Computed values

According to MACE-MPA-0 (machine-learned potential), Pb3SSeTe in C2/m (-2.4% equibiaxial strain in (100)) has a total energy per atom referenced to zero strain of 6.058 meV/atom and a mean biaxial stress (tension positive) of -1.319 GPa.